Al7P2As5 (space group Imm2), neutral arsenic vacancy (site 3 of 3), 28-atom host supercell; hybrid DFT (HSE06); average outward relaxation of the first-neighbor shell around the defect -0.228 Å; max. displacement of host atoms 0.579 Å
Cu8Sn(100) slab (space group I4/mmm), thickness t = 7.8 Å; hybrid DFT (HSE06) (remark: doubtful: it includes the strain energy of another functional's geometry); E_surf 1.34 J/m2